DFT results

When a two-dimensional structure of VS2 is calculated with GGA-PBE, the largest spin moment on one atom is 1.157 μB. We ran r2SCAN meta-GGA on CsKMnO3 (#63) and found that its largest spin moment on one atom is 2.750 μB.